amorphous In-Ga oxide (In:Ga = 2:1), In atom (with a share of the trapped electrons; neighbours O at 2.16, 2.17, 2.20 and 2.64 Å; nearest metal In at 2.83 Å; 4.54 Å from the defect) at interstitial H (charge -1; as a hydroxyl; nearest metals Ga at 2.5 Å, In at 2.6 Å, In at 2.7 Å, Ga at 2.8 Å and In at 3.5 Å) by DFT-r2SCAN (remark: such values missed their lab check, which had only other elements; a learned potential made the glass; it may ionize in a larger cell; metals trap two of the electrons, and in HSE06 such forms are almost never as stable as charge +1) → ¹¹⁵In quadrupolar coupling constant C_Q -377 MHz, ηQ 0.18
In-Zn-O in the amorphous phase (In:Zn at. ratio 2:1), In atom (bonded to 5 O; 3.60 Å from the defect) at an O vacancy (charge +2; the missing O was bonded to 3 In; nearest metals In at 2.3 Å, In at 2.3 Å, In at 2.4 Å, Zn at 3.1 Å and In at 3.6 Å) by HSE06 on r2SCAN geometries (remark: such values missed their lab check, which had only other elements; a learned potential made the glass) → ¹¹⁵In quadrupolar coupling constant C_Q 245 MHz